Br1 Te3 Zr2 [P3m1]; rev-vdW-DF2; volumetric mass density 6.16 g/cm^3; energy relative to competing phases 48 meV per atom; D(E_F) 0.50 per eV per atom
TlRaLaF6 [I4mm]; r2SCAN; volumetric mass density 6.34 g/cm^3; energy relative to competing phases 82 meV per atom; cohesive energy E_c 5.11 eV/atom